Calculated properties

Q: What does r2SCAN+rVV10 give for the cesium magnesium scandium telluride CsMgScTe3 [Cmcm]?
A: The volume is 35 Å³/atom.